Computed values

At the LAK with a full core hole on r2SCAN geometries level, an O atom (neighbours In at 2.12 Å (which has 6 O), In at 2.19 Å (6 O), In at 2.20 Å (6 O)) in amorphous mixed oxide of indium, gallium and zinc in the atomic proportions 10:1:1 (quenched, defect-free, sample ID 1, 1 eV broadening applied, energy calibrant: measured ZnO peak) (remark: not checked against measurements; a learned potential made the glass) shows a peak cross-section of the O K-edge absorption (1st of 3 peaks) of 0.94 Mb, a peak cross-section of the O K-edge absorption (2nd of 3 peaks) of 0.64 Mb and a peak cross-section of the O K-edge absorption (3rd of 3 peaks) of 0.50 Mb.

According to r2SCAN molecular dynamics, a PKA on the O sublattice of Al2O3 (corundum phase, 190 atoms, 0 K, one run, recoil atom 4-fold coordinated by Al, initial kinetic energy 22.6 eV, directed at ≈3° to [-1010] and 48° to the vector toward a coordinating atom, along a line passing 0.1 Å from the O atom 2.5 Å in front) has a kinetic energy of the struck atom (at 2.73 fs) of 20.55 eV, a kinetic energy of the struck atom (at 4.1 fs) of 17.93 eV, a kinetic energy of the struck atom (at 5.51 fs) of 14.44 eV, a kinetic energy of the struck atom (at 8.67 fs) of 7.69 eV, a kinetic energy of the struck atom (at 12.81 fs) of 3.80 eV and a kinetic energy of the struck atom (at 19.51 fs) of 1.14 eV.

At the r2SCAN on HSE06 geometries level, yttrium incorporated on the hafnium sublattice (Y_Hf) in baddeleyite-type HfO2 (charge 0, spin 1/2, about C1 symmetry, nucleus: Hf with 7 O at 2.05 to 2.25 Å, 3.52 Å from the atom with the most spin) (remark: a lower, rearranged state exists; the isotropic part lacks core polarization) shows an isotropic ¹⁷⁷Hf hyperfine coupling a of -3.79 MHz and an axial ¹⁷⁷Hf hyperfine coupling b (A∥ = a + 2b) of -0.04 MHz.

At the LAK with a full core hole on r2SCAN geometries level, an O atom (neighbours In at 2.16 Å (which has 5 O), In at 2.16 Å (5 O), Ga at 2.17 Å (5 O), In at 2.24 Å (6 O)) in amorphous mixed oxide of indium, gallium and zinc in the atomic proportions 3:1:2 (quenched, defect-free, sample ID 4, 1 eV broadening applied, energy calibrant: measured ZnO peak) (remark: such values missed their lab check; a learned potential made the glass) shows an onset of the O K-edge absorption (where the cross-section reaches 0.25 Mb) of 530.94 eV, a centroid of the O K-edge absorption (over 528 to 548 eV) of 538.55 eV, a peak energy of the O K-edge absorption (1st of 3 peaks) of 533.0 eV, a peak energy of the O K-edge absorption (2nd of 3 peaks) of 535.8 eV and a peak energy of the O K-edge absorption (3rd of 3 peaks) of 539.3 eV.